DFT results

At the r²SCAN level, a Zn atom (bonded to 4 O; 2.45 Å from the defect) at interstitial H (charge -1; as H on metal; nearest metals In at 1.8 Å, Zn at 2.0 Å, Zn at 2.4 Å, Zn at 2.5 Å and In at 3.2 Å) in low-density amorphous InGaZnO4 (5.24 g/cm³) (remark: not checked against measurements; a learned potential made the glass; usually not the lowest form at this charge; without the cell's charged background, about 0.2 eV higher per unit of positive charge; with the core hole its sign may differ) shows an initial-state Zn 1s binding-energy shift (relative to its element's mean in the defect-free film) of 0.07 eV and an initial-state Zn 1s binding-energy shift (relative to the same atom without the defect) of -0.10 eV.